DFT results

compound	case	method	remark	result
gas-phase reaction ZrCl4 + H2S → ZrCl3(SH) + HCl	-	ωB97M(2)//PBE0-D3(BJ)	not checked against measurements; the barrier from the reactants' complex may be much higher	activation enthalpy at 298 K (one step, from separated reactants) 65.7 kJ/mol
gas-phase reaction TiCp(NMe2)3 + H2O → Ti(NMe2)3(OH) + CpH	-	r2SCAN-D4//PBE0-D3(BJ)	not checked against measurements; the barrier from the reactants' complex may be much higher	activation enthalpy at 298 K (one step, from separated reactants) 62.9 kJ/mol
gas-phase reaction RuO3 → RuO + O2	-	ωB97M(2)//PBE0-D3(BJ)	the same calculation in ωB97M-V missed its lab check on main-group barriers; the saddle lies below the separated products; the products need a change of spin	activation enthalpy at 298 K (one step) 346.3 kJ/mol
exchange reaction AlH(CH3)2(g) + BCl3(g) → AlH(CH3)Cl(g) + BCl2CH3(g)	-	PW6B95-D3(BJ)//ωB97X-D3(BJ)	not checked against measurements	activation enthalpy at 298 K (from separated reactants, singlet path) 0.0 kJ/mol
gas-phase reaction GaCl2(NEtMe) → GaCl2(NHMe) + C2H4	-	PBE0-D3(BJ)	not checked against measurements	activation enthalpy at 298 K (one step) 288.1 kJ/mol; activation entropy at 298 K and 1 bar (one step) -3 J/(mol K)
the gas-phase reaction BH2(nPr) → BH3 + propene	-	ωB97M-V	this method missed its lab check; the saddle lies below the separated products	activation enthalpy at 298 K (one step) 77.2 kJ/mol; Gibbs energy of activation at 298 K and 1 bar (one step) 82 kJ/mol; Gibbs energy of activation at 500 K and 1 bar (one step) 85 kJ/mol; Gibbs energy of activation at 700 K and 1 bar (one step) 89 kJ/mol; activation entropy at 298 K and 1 bar (one step) -16 J/(mol K)
gas-phase reaction MoO2Br2 + Si(OOH)(OSiH3)3 → MoO(OOSi(OSiH3)3)(OH)Br2	second reactant: a molecular model of a hydroperoxide; surface modeled: silica	r2SCAN-D4//ωB97X-D3(BJ)	not checked against measurements; another of the model's groups binds in the highest saddle, which may lie too low	activation enthalpy at 298 K (from separated reactants, singlet path) 36.6 kJ/mol
the gas-phase abstraction SiBr4 + SiCl3 → SiBr3 + SiBrCl3	-	ωB97M-V//ωB97X-D3(BJ)	this method missed its lab check on activation energies	activation enthalpy at 298 K (from separated reactants, doublet path) 35.7 kJ/mol
the gas-phase reaction TiH(OMe)3 → Ti(OMe)2 + MeOH	-	PBE0-D3(BJ)	not checked against measurements; the saddle lies below the separated products; the products need a change of spin	activation enthalpy at 298 K (one step) 233.8 kJ/mol; activation entropy at 298 K and 1 bar (one step) 17 J/(mol K)
the gas-phase ligand exchange SiH2Cl2 + Zn(C2H5)2 → SiHCl2CH2CH3 + ZnH(C2H5)	-	CCSD(T)//ωB97X-D3(BJ)	not checked against measurements; its basis overbinds saddles with such heavy atoms, so the barrier is probably too low	activation enthalpy at 298 K (from separated reactants, singlet path) 96.4 kJ/mol
the gas-phase ligand exchange NbCl5 + SiH2I2 → NbCl4I + SiH2ClI	-	PW6B95-D3(BJ)//ωB97X-D3(BJ)	not checked against measurements	activation enthalpy at 298 K (from separated reactants, singlet path) 52.3 kJ/mol
gas-phase reaction BaEt2 → BaHEt + C2H4	-	CCSD(T)//PBE0-D3(BJ)	not checked against measurements; the saddle lies below the separated products	activation enthalpy at 298 K (one step) 77.5 kJ/mol
gas-phase reaction ZrCl3(NEt2) → ZrHCl3 + EtN=CHMe	-	PBE0-D3(BJ)	not checked against measurements; the saddle lies below the separated products	activation enthalpy at 298 K (one step) 169.4 kJ/mol; activation entropy at 298 K and 1 bar (one step) -13 J/(mol K)
gas-phase abstraction Ru(PhEt)(chd) + H → Ru(cyclo[C(CHCH3)CHCHCHCHCH])(chd) + H2	PhEt: ethylbenzene, chd: 1,3-cyclohexadiene	PBE0-D3(BJ)//ωB97X-D3(BJ)	the same calculation in ωB97M-V missed its lab check on activation energies	activation enthalpy at 298 K (from separated reactants, doublet path) 10.8 kJ/mol
gas-phase reaction ZnH(NiPr2) → Zn + HNiPr2	-	PBE0-D3(BJ)	not checked against measurements	activation enthalpy at 298 K (one step) 248.0 kJ/mol; activation entropy at 298 K and 1 bar (one step) 1 J/(mol K)
gas-phase reaction PBr3 + H2O → PBr2(OH) + HBr	-	r2SCAN-D4//PBE0-D3(BJ)	not checked against measurements; the barrier from the reactants' complex may be much higher	activation enthalpy at 298 K (one step, from separated reactants) 153.9 kJ/mol
gas-phase reaction Se(OiPr)2 → SeH(OiPr) + Me2CO	-	ωB97M(2)//PBE0-D3(BJ)	not checked against measurements	activation enthalpy at 298 K (one step) 228.3 kJ/mol
gas-phase reaction InMe2(NEt2) → InHMe2 + EtN=CHMe	-	ωB97M(2)//PBE0-D3(BJ)	not checked against measurements	activation enthalpy at 298 K (one step) 124.6 kJ/mol
gas-phase reaction HfCp2Cl2 + Si(OH)(CH3)(OSiH3)2 → Hf(OSi(CH3)(OSiH3)2)Cp2Cl + HCl	second reactant: a molecular model of a silanol beside a methyl; surface modeled: a low-k organosilicate	PW6B95-D3(BJ)//ωB97X-D3(BJ)	not checked against measurements; the saddle lies below the separated products	activation enthalpy at 298 K (from separated reactants, singlet path) -17.1 kJ/mol
the gas-phase reaction NiCp2 + H2O → NiCp(OH) + CpH	-	CCSD(T)//PBE0-D3(BJ)	not checked against measurements; the program warned about an electronic state; the barrier from the reactants' complex may be much higher	activation enthalpy at 298 K (one step, from separated reactants) 141.7 kJ/mol
abstraction AlH(CH3)2(g) + OH(g) → Al(CH3)2(g) + H2O(g)	-	PBE0-D3(BJ)//ωB97X-D3(BJ)	the same calculation in ωB97M-V missed its lab check on activation energies; the saddle lies below the separated products	activation enthalpy at 298 K (from separated reactants, doublet path) -166.4 kJ/mol
the gas-phase reaction PH2(iPr) → PH3 + propene	-	ωB97M(2)//PBE0-D3(BJ)	not checked against measurements	activation enthalpy at 298 K (one step) 294.0 kJ/mol
gas-phase reaction GaH2(OMe) → GaH + MeOH	-	ωB97M-V//PBE0-D3(BJ)	not checked against measurements	activation enthalpy at 298 K (one step) 234.4 kJ/mol; Gibbs energy of activation at 298 K and 1 bar (one step) 231 kJ/mol; Gibbs energy of activation at 500 K and 1 bar (one step) 229 kJ/mol; Gibbs energy of activation at 700 K and 1 bar (one step) 227 kJ/mol
gas-phase reaction of IrF6 with (CH3)3CNH2 to form Ir((CH3)3CNH)F5 by proton transfer and HF elimination	-	r2SCAN-D4//ωB97X-D3(BJ)	the same calculation in ωB97M-V missed its lab check on activation energies; strong spin-orbit coupling is left out	activation enthalpy at 298 K (from separated reactants, doublet path) 49.0 kJ/mol
the gas-phase reaction MoCl5 + H2O → MoCl4(OH) + HCl	-	PBE0-D3(BJ)	not checked against measurements; the barrier from the reactants' complex may be much higher	activation enthalpy at 298 K (one step, from separated reactants) 15.7 kJ/mol; activation entropy at 298 K and 1 bar (one step, from separated reactants) -145 J/(mol K)
the gas-phase reaction cyclo[CH2CH2CH2CH2CH2CH2] → cyclo[CH2CH2CH2CH2CHCH] + H2	-	r2SCAN+rVV10//ωB97M-V	the same calculation in ωB97M-V missed its lab check on main-group barriers	activation enthalpy at 298 K (one step) 481.9 kJ/mol
exchange reaction SiBr4(g) + Al(CH3)3(g) → SiBr3CH3(g) + Al(CH3)2Br(g)	-	PW6B95-D3(BJ)//ωB97X-D3(BJ)	not checked against measurements	activation enthalpy at 298 K (from separated reactants, singlet path) 65.6 kJ/mol
gas-phase conversion of TiF4 to Ti(CH3O)F3 via protonolysis by CH3OH with release of HF	-	PW6B95-D3(BJ)//ωB97X-D3(BJ)	the same calculation in ωB97M-V missed its lab check on activation energies	activation enthalpy at 298 K (from separated reactants, singlet path) 19.1 kJ/mol
the gas-phase reaction WBr6 + H2O → WBr5(OH) + HBr	-	ωB97M-V//PBE0-D3(BJ)	not checked against measurements; the barrier from the reactants' complex may be much higher	activation enthalpy at 298 K (one step, from separated reactants) 71.4 kJ/mol; Gibbs energy of activation at 298 K and 1 bar (one step, from separated reactants) 111 kJ/mol; Gibbs energy of activation at 500 K and 1 bar (one step, from separated reactants) 139 kJ/mol; Gibbs energy of activation at 700 K and 1 bar (one step, from separated reactants) 167 kJ/mol
the gas-phase abstraction GaF3 + CH3 → GaF2 + CH3F	-	PBE0-D3(BJ)//ωB97X-D3(BJ)	the same calculation in ωB97M-V missed its lab check on activation energies	activation enthalpy at 298 K (from separated reactants, doublet path) 93.4 kJ/mol
gas-phase reaction Zn(vinyl)2 → ZnH(vinyl) + C2H2	-	ωB97M-V//PBE0-D3(BJ)	not checked against measurements	activation enthalpy at 298 K (one step) 234.0 kJ/mol; Gibbs energy of activation at 298 K and 1 bar (one step) 236 kJ/mol; Gibbs energy of activation at 500 K and 1 bar (one step) 237 kJ/mol; Gibbs energy of activation at 700 K and 1 bar (one step) 237 kJ/mol
the gas-phase oxygen transfer MoCp2 + N2O → MoOCp2 + N2	-	r2SCAN-D4//ωB97X-D3(BJ)	the same calculation in ωB97M-V missed its lab check on activation energies	activation enthalpy at 298 K (from separated reactants, triplet path) -5.7 kJ/mol